{"formula": "hexagonal Cu₂BaSi", "sg": "P6₃/mmc", "xc": "DFT-LDA", "density of states within about 0.2 eV of the Fermi level [states/eV per atom]": 0.395}
{"formula": "rhombohedral Mg₂SbN", "sg": "R3̄m", "xc": "HSE06 hybrid DFT", "density of states within about 0.2 eV of the Fermi level [states/eV per atom]": 0.091}
{"formula": "Sc2NbB6", "sg": "P6/mmm", "xc": "HSE06 hybrid DFT", "density of states within about 0.2 eV of the Fermi level [states/eV per atom]": 0.147}
{"formula": "AuSnSb", "sg": "F-43m", "xc": "HSE06 hybrid DFT", "density of states within about 0.2 eV of the Fermi level [states/eV per atom]": 0.288, "mean Fermi velocity [10⁵ m/s]": 6.507}
{"formula": "tetragonal Zr₄Lu", "sg": "I4/m", "case": "cell parameters taken from ScZr₄", "xc": "r2SCAN+SOC", "density of states within about 0.2 eV of the Fermi level [states/eV per atom]": 1.406}
{"formula": "Ta2InC", "sg": "R3m", "case": "on the lattice of Hf2InC", "xc": "r2SCAN meta-GGA", "density of states within about 0.2 eV of the Fermi level [states/eV per atom]": 0.405, "mean Fermi velocity [10⁵ m/s]": 4.821}
{"formula": "tetragonal In₂Pt₂Sr", "sg": "I4/mmm", "xc": "r2SCAN meta-GGA", "density of states within about 0.2 eV of the Fermi level [states/eV per atom]": 0.481, "Drude plasma energy (mean over directions) [eV]": 5.888, "Drude plasma energy (in the basal plane) [eV]": 6.072, "Drude plasma energy (along c) [eV]": 5.503, "resistivity times mean free path, ρλ (mean over directions) [10⁻¹⁶ Ω m²]": 11.76, "resistivity times mean free path, ρλ (in the basal plane) [10⁻¹⁶ Ω m²]": 10.60}
{"formula": "monoclinic ordered NiTe₀.₂₅S₀.₇₅", "sg": "Pm", "case": "+1.5% strain along [100], no Poisson relaxation", "xc": "optB88-vdW", "density of states within about 0.2 eV of the Fermi level [states/eV per atom]": 0.750}
{"formula": "trigonal Bi₂Cu₂LaBa", "sg": "P3̄m1", "xc": "HSE06 hybrid DFT", "density of states within about 0.2 eV of the Fermi level [states/eV per atom]": 0.460, "shear modulus (Hill average) [GPa]": 30.28, "Young's modulus (Hill average) [GPa]": 75.78, "elastic constant C11 [GPa]": 103.4, "elastic constant C12 [GPa]": 31.70, "elastic constant C13 [GPa]": 32.37}
{"formula": "monoclinic AlAu₂", "sg": "P2₁/m", "xc": "DFT (PBEsol)", "density of states within about 0.2 eV of the Fermi level [states/eV per atom]": 0.219}
{"formula": "orthorhombic SnAg", "sg": "Cmcm", "xc": "MS-PBEl", "density of states within about 0.2 eV of the Fermi level [states/eV per atom]": 0.361}
{"formula": "Au6MgAl", "sg": "Fm-3m", "xc": "WC", "density of states within about 0.2 eV of the Fermi level [states/eV per atom]": 0.307}
{"formula": "tetragonal Ru₃Ti₂Hf", "sg": "P4/mmm", "xc": "r2SCAN meta-GGA", "density of states within about 0.2 eV of the Fermi level [states/eV per atom]": 0.217}
{"formula": "MnOsAl", "sg": "P4/nmm", "xc": "PBEsol+SOC", "density of states within about 0.2 eV of the Fermi level [states/eV per atom]": 0.895}
{"formula": "trigonal CuAuLaCa", "sg": "P3m1", "xc": "r2SCAN meta-GGA", "density of states within about 0.2 eV of the Fermi level [states/eV per atom]": 0.885, "mean Fermi velocity [10⁵ m/s]": 2.979, "Drude plasma energy (mean over directions) [eV]": 3.428, "Drude plasma energy (in the basal plane) [eV]": 3.324, "Drude plasma energy (along c) [eV]": 3.627, "resistivity times mean free path, ρλ (mean over directions) [10⁻¹⁶ Ω m²]": 16.11}
{"formula": "orthorhombic VSi₂", "sg": "Cmcm", "case": "cell parameters taken from TiSi₂", "xc": "DFT-LDA", "density of states within about 0.2 eV of the Fermi level [states/eV per atom]": 0.613}
{"formula": "Mg2Hf4CN", "sg": "P-3m1", "case": "on the lattice of Mg2Ti4CN", "xc": "DFT (PBEsol)", "density of states within about 0.2 eV of the Fermi level [states/eV per atom]": 0.716}
{"formula": "tetragonal Cu₂Sr", "sg": "I4₁/amd", "xc": "MS1", "density of states within about 0.2 eV of the Fermi level [states/eV per atom]": 0.415}
{"formula": "cubic InPdPtSc", "sg": "F4̄3m", "xc": "optB88-vdW", "density of states within about 0.2 eV of the Fermi level [states/eV per atom]": 0.489, "mean Fermi velocity [10⁵ m/s]": 6.519}
{"formula": "trigonal InCuPd₄", "sg": "P3m1", "case": "cell parameters taken from Ag₄CuIn", "xc": "DFT (PBEsol)", "density of states within about 0.2 eV of the Fermi level [states/eV per atom]": 1.400, "spin polarisation near the Fermi level [%]": -19.70, "Drude plasma energy (mean over directions) [eV]": 4.232, "Drude plasma energy (in the basal plane) [eV]": 4.601, "Drude plasma energy (along c) [eV]": 3.374, "resistivity times mean free path, ρλ (mean over directions) [10⁻¹⁶ Ω m²]": 10.25}
{"formula": "cubic ordered Zr₀.₅Hf₀.₅V₂", "sg": "F4̄3m", "case": "cell parameters taken from ZrV₄W", "xc": "DFT (PBEsol)", "remark": "doubtful: the average over energy may be far from the value at the Fermi level itself, and can even change the other way", "density of states within about 0.2 eV of the Fermi level [states/eV per atom]": 1.653}
{"formula": "trigonal Sn₂AuAg₂", "sg": "P3m1", "case": "cell parameters taken from Pd₂AuSn₂", "xc": "HSE06 hybrid DFT", "density of states within about 0.2 eV of the Fermi level [states/eV per atom]": 0.295}
{"formula": "rhombohedral VSe₂", "sg": "R3m", "case": "at 4 GPa", "xc": "rVV10", "density of states within about 0.2 eV of the Fermi level [states/eV per atom]": 0.448, "mean Fermi velocity [10⁵ m/s]": 2.008, "spin polarisation near the Fermi level [%]": -61.85, "largest spin moment on one atom [μB]": 0.839}
{"formula": "tetragonal Zn₃AuSr", "sg": "I4mm", "xc": "r2SCAN+SOC", "density of states within about 0.2 eV of the Fermi level [states/eV per atom]": 0.481}
{"formula": "tetragonal Ni₅Mn", "sg": "P4/mmm", "xc": "MGGAC", "remark": "not the ground state", "density of states within about 0.2 eV of the Fermi level [states/eV per atom]": 0.833, "spin polarisation near the Fermi level [%]": -63.70, "largest spin moment on one atom [μB]": 3.739}
{"formula": "tetragonal GaIr₃V₂", "sg": "P4/mmm", "xc": "r2SCAN meta-GGA", "density of states within about 0.2 eV of the Fermi level [states/eV per atom]": 0.766, "Drude plasma energy (mean over directions) [eV]": 5.830, "Drude plasma energy (in the basal plane) [eV]": 6.175, "Drude plasma energy (along c) [eV]": 5.070, "resistivity times mean free path, ρλ (mean over directions) [10⁻¹⁶ Ω m²]": 7.877, "resistivity times mean free path, ρλ (in the basal plane) [10⁻¹⁶ Ω m²]": 6.775}
{"formula": "rhombohedral PtTe", "sg": "R3̄m", "xc": "r2SCAN+SOC", "density of states within about 0.2 eV of the Fermi level [states/eV per atom]": 0.445, "mean Fermi velocity [10⁵ m/s]": 7.807}
{"formula": "tetragonal ordered Ba₀.₅Sr₁.₅Zn", "sg": "P4mm", "xc": "PBEsol+D3(BJ)", "density of states within about 0.2 eV of the Fermi level [states/eV per atom]": 0.796}
{"formula": "tetragonal In₆Ir", "sg": "P4/mmm", "case": "at 2 GPa", "xc": "r2SCAN meta-GGA", "remark": "doubtful", "density of states within about 0.2 eV of the Fermi level [states/eV per atom]": 0.456}
{"formula": "cubic RhY₂", "sg": "Fm3̄m", "xc": "DFT (PBEsol)", "density of states within about 0.2 eV of the Fermi level [states/eV per atom]": 0.971, "mean Fermi velocity [10⁵ m/s]": 4.231}
{"formula": "cubic AlCuNiTi", "sg": "F4̄3m", "case": "at 4 GPa", "xc": "r2SCAN meta-GGA", "density of states within about 0.2 eV of the Fermi level [states/eV per atom]": 0.469, "mean Fermi velocity [10⁵ m/s]": 3.328}
{"formula": "cubic Ni₄N", "case": "under biaxial strain of +1.2% in the (001) plane", "xc": "DFT (PBEsol)", "density of states within about 0.2 eV of the Fermi level [states/eV per atom]": 1.663, "spin polarisation near the Fermi level [%]": -46.77, "largest spin moment on one atom [μB]": 0.664, "energy relative to the unstrained cell [meV/atom]": 3.970, "mean in-plane stress, positive in tension [GPa]": 5.064}